- BaFeCr2O8 in P-1: r2SCAN+U total magnetic moment per atom 0.00 μB/atom
- La2AsSe in I4_1/amd: r2SCAN+rVV10 ħω_p (intraband, unscreened) 4.18 eV, minimum unscreened plasma energy over polarizations 3.99 eV, lowest plasmon energy 1.45 eV, spectral width of the transmission window above the plasmon 0.40 eV, solar absorptance αs (opaque) 59 %, light transmittance τv of a 10 nm layer 62 %
- BiInS2 in C2/c: HSE calculated electronic band gap Eg with SOC included 0.00 eV
- Ag2Sn in C2/m: r²SCAN density of states at the Fermi level 0.30 per eV per atom